Calculated properties

compound; space group; functional; result
FeF₃; P6₃22, hexagonal; r2SCAN+U; "epitaxial strain on nickel (111) at the optimal symmetry-conserving lattice match 1.1 %; minimum coincidence cell area A_min on Ni(111) (misfit ≤ 2%) 21 Å²; in-plane strain for the best simple epitaxial match to the nickel (111) substrate 1.1 %"
O3-LiCrO₂; -; r2SCAN+U; "epitaxial strain on nickel (111) at the optimal symmetry-conserving lattice match 2.1 %; minimum coincidence cell area A_min on Ni(111) (misfit ≤ 2%) 68 Å²; lattice mismatch strain with Ni(111) for the best simple match that retains symmetry 15.2 %; in-plane strain for the best simple epitaxial match to the nickel (111) substrate 15.2 %"
FeCrO₃; R32, rhombohedral; r2SCAN+U; "epitaxial strain on nickel (111) at the optimal symmetry-conserving lattice match 1.9 %; minimum coincidence cell area A_min on Ni(111) (misfit ≤ 2%) 21 Å²; lattice mismatch strain with Ni(111) for the best simple match that retains symmetry 1.9 %; in-plane strain for the best simple epitaxial match to the nickel (111) substrate 1.9 %"